RhF<sub>3</sub> (R-3c), Li interstitial / r2SCAN with HSE06 band edges (remark: further charges may be stable) / number of unpaired electrons in the +1 charge state 0.00 / number of unpaired electrons in the 0 charge state 1
Cd2SnSiP4 (I-4), Cd vacancy, site 2c at 0 0.5 0.25 / HSE06 / ε(-/2-) − E<sub>v</sub> 0.68 eV / E<sub>c</sub> − ε(-/2-) 1.28 eV
Na<sub>5</sub>Al<sub>3</sub>F<sub>14</sub>(101) (P4/mnc), F-terminated, with F, F, Na, NaAl, Na, F, F, F, F, F and F beneath, from the bulk band edges / r²SCAN / electron affinity (EA) 1.57 eV
ilmenite-type TiSnO3 (R-3), Ti on Sn's site / HSE06 (remark: further charges may be stable) / ε(2+/+) − E<sub>v</sub> 1.25 eV / E<sub>c</sub> − ε(2+/+) 0.64 eV
SiGe, Au migration by the interstitial mechanism, ordered zinc-blende, charge -1 / RPA+ on r2SCAN's orbitals (remark: r2SCAN's gap at that k-point is only 0.16 eV in one structure, and the RPA is unsure at small gaps; r2SCAN's own value at that k-point differs by 0.31 eV from that with the cell's usual sampling, so the defect's levels disperse or its state differs) / activation energy for 3D migration 0.67 eV
half-Heusler DyPtSb(311), terminated by half a plane of Pt, with Dy beneath, from the bulk band edges / r²SCAN (remark: 4f levels left out) / IP 2.87 eV
CaMnSn (P4/nmm), (100) surface, ending in CaMnSn over CaMnSn, from the bulk band edges / HSE06 / electron affinity (EA) 3.28 eV
HgTe (P3<sub>2</sub>21), Hg–Te antisite pair, charge: 0 / r2SCAN+rVV10 / formation energy of a close antisite pair 2.04 eV
alpha-Al<sub>2</sub>O<sub>3</sub> (R-3c), F–Ca defect pair (F<sub>O</sub>–Ca<sub>Al</sub>) / HSE06 / metastable ε(-/2-) − E<sub>v</sub> 7.17 eV / metastable E<sub>c</sub> − ε(-/2-) 0.94 eV
Sr<sub>3</sub>Ga<sub>2</sub>As<sub>4</sub> (C2/c) / r2SCAN+rVV10 / calculated smallest direct gap 1.18 eV
Ba<sub>2</sub>ZnSb<sub>2</sub> (Ibam), Sb antisite on the Zn site, at the defect's most favorable μ limit / r2SCAN+rVV10 with HSE06 band edges (remark: further charges may be stable) / energy of formation for net charge +1 with the electron chemical potential at the VBM 1.33 eV / energy of formation for net charge 0 with the electron chemical potential at the VBM 1.62 eV / energy of formation for net charge -1 with the electron chemical potential at the VBM 1.81 eV / energy of formation for net charge -2 with the electron chemical potential at the VBM 2.78 eV / energy of formation for net charge -3 with the electron chemical potential at the VBM 3.98 eV
InGeTe<sub>3</sub> (R-3), Se atom occupying a Te lattice site, at the defect's most favorable μ limit / r2SCAN+rVV10 with HSE06 band edges / energy of formation for net charge 0 with the electron chemical potential at the VBM 0.06 eV